Simulation summary

Crystal	Case	Functional	Remark	Result
clean (-111)-oriented monoclinic HfO2 surface	F atom (bonded to Hf of the surface) of reacted ClF3 (split into ClF (on O) and 2 × F (on Hf)), surface concentration Γ = 0.76 nm⁻²	HSE06 ΔSCF on r2SCAN+rVV10 geometries	not checked against measurements; other products may be lower	EB(F 1s) minus mean EB of the 3 F bonded to Cl in gaseous ClF3 -3.40 eV
bare Ir(111)	F atom (in F5W; bonded to W; F-W 1.83 Å; one of 2 alike) of the adsorbed product of the step WF6 → WF5* + F*, coverage 0.98 per nm²	RPBE ΔSCF on r2SCAN+rVV10 geometries	not checked against measurements; the product may have lower forms	ΔBE(F 1s) vs. F bonded to W in WF6(g) (adsorbate-free surface work function Φ added) -3.34 eV